Calculations on La$_4$CuAlO$_8$ [C2/m] ((010) biaxial strain, ε = +2.4%) with PBEsol yield a lattice constant a of 12.79 Å, a lattice constant b of 5.240 Å, a lattice constant c of 5.736 Å, a density of 6.688 g/cm³, a mean distance to the nearest neighbour of 2.108 Å and a shortest distance from Al to its first shell of neighbours of 1.836 Å.